First-principles data

crystal; space group; system; theory; unit cell dimension a [Å]; lattice parameter c [Å]; average of the 12 shortest interatomic distances from the doping site [Å]; ΔV/V (per-atom volumes) [%]
Ag5InSn2; I4/mmm; Si substituting for In, 1 in 4; r2SCAN; 6.052; 8.599; 2.980; -1.017